[r2SCAN+rVV10] initially bare m-HfO₂(-111) at an oxygen replacement density of 5.3 nm⁻², with 2 F taking the place of each O, surface area of 1.31 nm² per cell: no. of broken back bonds (whole cell) = 0.0
[r2SCAN+rVV10] initially bare AlN(10-10), after adsorbing 4.3 HBr per nm², 0.93 nm² cell: no. of broken back bonds (whole cell) = 0.0
[r2SCAN+rVV10] initially clean Al(110) after adsorption of 8.9 Cl atoms per nm², surface area of 0.90 nm² per cell (remark: a rebuilt layer, which a real surface needn't reach): no. of broken back bonds (whole cell) = 13
[r2SCAN+rVV10] initially clean Ru(0001) after adsorption of 1.3 O atoms per nm², surface area of 0.76 nm² per cell: no. of broken back bonds (whole cell) = 0.0
[r2SCAN+rVV10] (2×1) Si(100) with H on every dimer atom, one each, after 1.7 nm⁻² of the H is displaced by I, surface area of 1.18 nm² per cell: no. of broken back bonds (whole cell) = 0.0